Calculated properties

Calculations on C49-titanium disilicide (001) (slab thickness = 3.5 Å) with DFT-LDA yield a computed band gap of 0.0 eV. Experimentally, bulk TiSi2 (C49, Cmcm) has a band gap of 0 eV (metallic, no gap).